Calculated properties

We ran r2SCAN, harmonic on ordered Mg0.5Hg0.25Zn0.25S [I-42m, #121] (element: Zn) and found that its RMS displacement of Zn along one axis at 298 K (r2SCAN) is 0.113 Å.